Calculated properties

Crystal & Method & Remark & Heat of reaction ΔH at 298 K [kJ mol⁻¹] \\
\hline
the gas-phase protolysis Ti(CH3)2Cp2 + HCOOH → Ti(HCOO)(CH3)Cp2 + CH4 & PBE0-D3(BJ)//ωB97X-D3(BJ) & the same calculation in ωB97M-V missed its lab check on transition metals' reaction enthalpies & -162.0 \\